Simulation summary

| formula | symmetry | case | theory | remark | result |
|---|---|---|---|---|---|
| gas-phase reaction GaMe(OH)2 → GaMe(OH) + OH | - | - | a collision-limit estimate on r2SCAN-D4//PBE0-D3(BJ) | not checked against measurements | upper-limit estimate of log10(k∞ / s⁻¹) at T = 200 °C -28.2; upper-limit estimate of log10(k∞ / s⁻¹) at T = 300 °C -20.1; upper-limit estimate of log10(k∞ / s⁻¹) at T = 400 °C -14.4 |
| initially bare Pt(110), after adsorbing 13.8 Cl per nm² | - | reaction Cl(g) → Cl(surface), 0.87 nm² cell | r2SCAN+rVV10 | this method missed its lab check; a rebuilt layer, which a real surface needn't reach; its electronic state is in doubt; r2SCAN+rVV10's magnetism here may be an artefact | cumulative average reaction energy up to this coverage, starting from zero -2.73 eV |
| amorphous In-Ga oxide (In:Ga = 3:1) | - | O atom (bonded to 3 In and 1 Ga; 2.82 Å from the defect) at an O vacancy holding one H (charge +1; as H on metal; the missing O was bonded to 3 In and 1 Ga; nearest metals In at 2.0 Å, In at 2.2 Å, In at 2.3 Å, Ga at 2.9 Å and In at 3.7 Å) | LAK on r2SCAN geometries | such values missed their lab check; a learned potential made the glass | ¹⁷O quadrupolar coupling constant C_Q 2.74 MHz |
| NH2/NH-terminated β-Si3N4(0001) (6.0 NH2 nm⁻², 6.0 NH nm⁻²) | - | band of the symmetric N-H stretch of hydrogen-bonded NH2 bonded to N (one mode per cell) at the reacting site after the step N-MoF5* + N2H4 → N-MoF4(NHNH2)* + HF (earlier: MoF6 binds at N-H and loses F as HF; one surface proton had also moved), 1.5 nm² cell | rev-vdW-DF2 | such values missed their lab check in r2SCAN+rVV10; the product may have lower forms | ν̃_harm 3299 cm^-1 |
| gaseous Mo(NH3) | - | name: amminemolybdenum | ωB97M-V//ωB97X-D3(BJ) | a ground state's spin is unsure | Mo 5s character of the vertically ionized orbital 74 %; Mo 4d character of the vertically ionized orbital 13 %; N 2p character of the vertically ionized orbital 5 %; proportion of the orbital losing an electron on vertical ionization that is not described by the free atoms' occupied shells 6 %; root-mean-square radius of the orbital emptied on vertical ionisation 2.1 angstrom |
| gas-phase reaction Zn(NH2)2 → Zn(NH2) + NH2 | - | - | a collision-limit estimate on ωB97M-V//PBE0-D3(BJ) | not checked against measurements | upper-limit estimate of log10(k∞ / s⁻¹) at T = 200 °C -21.5; upper-limit estimate of log10(k∞ / s⁻¹) at T = 300 °C -14.7; upper-limit estimate of log10(k∞ / s⁻¹) at T = 400 °C -9.9 |
| amorphous mixed oxide of indium, gallium and zinc in the atomic proportions 1:1:2 | - | Ga atom (neighbours O at 1.88, 1.93, 1.93 and 2.07 Å; nearest metal Zn at 2.81 Å; 1.76 Å from the defect) at an O vacancy (charge +1; the missing O was bonded to 2 Ga and 1 Zn; nearest metals Ga at 1.5 Å, Ga at 1.8 Å, Zn at 2.0 Å, In at 3.2 Å and Zn at 3.2 Å) | r²SCAN | a learned potential made the glass; the structure isn't a minimum in HSE06; this form is never the stable one in HSE06 | s contribution to the local spin moment in the PAW sphere 0.021 electrons; p component of the local spin magnetization in the PAW sphere 0.047 electrons; local d spin magnetization in the PAW sphere 0.015 electrons |
| isolated neutral V–Ge atom pair | - | lowest electronic state found, spin-unrestricted | scalar-relativistic CCSD(T) | unlike r2SCAN's | net number of unpaired electrons at 1 Å 3 |
| gaseous GeF(OH)2 | - | name: fluorodihydroxogermanium | binary-encounter-Bethe (BEB) theory on Hartree-Fock orbitals with an ωB97M-V threshold | not checked against measurements | total electron-impact ionization cross section at 10 eV 0.0200 Å²; total electron-impact ionization cross section at 12 eV 0.154 Å²; total electron-impact ionization cross section at 15 eV 0.392 Å²; total electron-impact ionization cross section at 20 eV 1.47 Å²; total electron-impact ionization cross section at 30 eV 3.70 Å²; total electron-impact ionization cross section at 50 eV 5.91 Å² |
| Ru(CH3CH(CH2)CH3)Cl3 adsorbed on the Al-terminated RuAl(100) surface | - | - | rev-vdW-DF2 | - | smallest bond length between Ru of the adsorbate and Al of the surface 2.51 angstrom; smallest bond length between C of the adsorbate and Al of the surface 2.52 angstrom; smallest bond length between Cl of the adsorbate and Al of the surface 2.27 angstrom; maximum Ru–C bond distance in the adsorbate 2.49 angstrom; max. C-C bond length (adsorbate) 1.53 angstrom; d_Ru–H of the adsorbed species 1.96 angstrom |
| amorphous In-Ga-Zn oxide (In:Ga:Zn = 3:1:2) | - | In atom (neighbours O at 2.05, 2.15, 2.16 and 2.30 Å; H at 1.85 Å; nearest metal In at 3.22 Å; 1.85 Å from the defect) at an O vacancy holding two H (charge 0; as two H on metals; the missing O was bonded to 2 In, 1 Ga and 1 Zn; nearest metals In at 2.1 Å, In at 2.1 Å, Ga at 2.3 Å, Zn at 2.8 Å and Ga at 3.3 Å) | LAK ΔSCF on r2SCAN geometries | not checked against measurements; a learned potential made the glass; includes a lasting rearrangement of the glass | In 3d BE shift vs. mean In BE of the defect-free film 0.10 eV |
| A-lanthanum sesquioxide | - | Si interstitial defect, in the lowest form on its migration path | HSE | a rival form or path lies close; not checked against measurements | lowest eigenvalue of the elastic dipole tensor in charge state 0 (positive for lattice expansion) 16.5 eV; middle principal value of the elastic dipole tensor Pij at q = 0 (positive = expands the crystal) 21.1 eV; largest eigenvalue of the defect force-dipole tensor at charge 0 (positive when the defect expands the lattice) 28.6 eV |
| EtI adsorbed on bare α-MoO3(010) | - | coverage 0.77 per nm², intact | rev-vdW-DF2//r2SCAN+rVV10 | not checked against measurements | adsorption energy, defined as E(adsorbate/surface) − E(surface) − E(free adsorbate) -0.30 eV |
| mono-H-terminated Si(111), one H per top-layer Si | - | etch step (*Si)3SiH + CF2(g) → (*Si)2SiH-CF2-*Si (CF2 inserting into the Si-Si back bond), 1.15 nm² cell | ωB97M-V//r2SCAN+rVV10 | not checked against measurements | adsorption energy of the reactant in the initial state, negative when bound -0.12 eV; ΔE from the separated reactants to the product -1.14 eV |
| amorphous InGaZnO4 with a low mass density of 4.75 g cm⁻³ | - | O atom (neighbours Ga at 1.87 Å (which has 4 O), In at 2.14 Å (5 O), In at 2.20 Å (4 O); 3.39 Å from the defect) at an O vacancy holding one H (charge 0; as H on metal; the missing O was bonded to 1 In, 1 Ga and 1 Zn; nearest metals Zn at 1.7 Å, Ga at 1.9 Å, In at 2.8 Å, Ga at 3.2 Å and Zn at 3.7 Å) | r²SCAN | a learned potential made the glass; it may ionize in a larger cell; this form is never the stable one in HSE06 | s contribution to the local spin moment in the PAW sphere 0.009 electrons; p component of the local spin magnetization in the PAW sphere 0.032 electrons |
| HfZrO4 | Pc | vacancy of O next to a vacancy of O, polar orthorhombic phase, Hf and Zr in alternate (001) planes, charge +1, spin 1/2, on the O site with 1 Hf and 2 Zr at a mean 2.11 Å and the O site with 2 Hf and 2 Zr at a mean 2.19 Å, about C1 symmetry, nucleus: O with 2 Zr at 2.14 to 2.15 Å and 2 Hf at 2.15 to 2.29 Å, 2.14 Å from the atom with the most spin | HSE | - | ¹⁷O HFC principal value Aii (lowest in magnitude) -10.4 MHz; principal component of A(¹⁷O) with the second-largest magnitude -10.4 MHz; largest-magnitude principal value of the ¹⁷O hyperfine tensor -16.2 MHz; core contribution to the ¹⁷O Fermi contact term 1.31 MHz |
| gaseous AlH3 | - | - | r2SCAN+rVV10 | - | association energy of two monomers per dimer, negative if bound -1.80 eV |
| Al7InN8 | No. 8 | Ge substituting for In, an ordered alloy | r2SCAN with HSE06 band edges | this method missed its lab check | maximum stable charge state, q_max 1 e; q_min (lowest stable charge state) 0.00 e |
| gaseous P2 | - | name: diphosphorus | ωB97M-V//ωB97X-D3(BJ) | - | IP_vert 10.38 eV |
| hydroxylated rutile SnO2(110), with 4.7 terminal OH and 4.7 bridging OH per nm², after replacing 4.7 OH per nm² by F | - | 1.29 nm² cell | rev-vdW-DF2//r2SCAN+rVV10 | sensitive to the slab's thickness | vacuum-level shift ΔE_vac from the unmodified surface, with the slab-interior potential as reference 1.12 eV |
| single Cs atom on freestanding 1T-PtS2 monolayer with one S vacancy in the top S layer | - | - | HSE06+rVV10 on r2SCAN+rVV10 geometries | the same calculation in r2SCAN+rVV10 missed its lab check | binding energy at the most stable site, relative to the free atom (positive = bound) 3.49 eV; saddle-point energy for permeation relative to the free atom 3.20 eV |
| monoclinic hafnium(IV) oxide | - | defect pair of a vacant O site and N substituting for O, charge -1, on the O site with 4 Hf at 2.14 to 2.25 Å | r²SCAN | such values missed their lab check | initial-state O 1s core-level binding energy shift relative to the pristine crystal for an atom 3.3 Å from the defect center -0.28 eV; initial-state O 1s core-level binding energy shift relative to the pristine crystal for an atom 3.9 Å from the defect center -0.12 eV; initial-state O 1s core-level binding energy shift relative to the pristine crystal for an atom 4.0 Å from the defect center -0.23 eV; initial-state O 1s core-level binding energy shift relative to the pristine crystal for an atom 5.3 Å from the defect center -0.31 eV |
| GaP (gallium monophosphide) | - | diffusion of the Al_Ga-Va_Ga complex, path: the lowest for long-range travel, charge -3 | GGA-PBEsol | a rival form or path lies close; not checked against measurements | lowest eigenvalue of the saddle-point elastic dipole tensor relative to the orientation-averaged ground state (positive for lattice expansion) -3.3 eV; intermediate principal value of the saddle-point elastic dipole tensor relative to the orientation-averaged ground state (positive = expansive) -0.1 eV; max. principal value of the migration dipole tensor, transition state minus orientational average of the ground state (> 0 for expansion) 5.0 eV |
| rhombohedral germanium(II) telluride | - | W substituting for Ge | HSE | this charge state isn't settled | r_min(W–Te), charge state q = +1 2.80 angstrom; W displacement from the ideal lattice site, charge state +1 0.30 angstrom; r_min(W–Ge), charge state q = -2 2.64 angstrom; W displacement from the ideal lattice site, charge state -2 0.68 angstrom |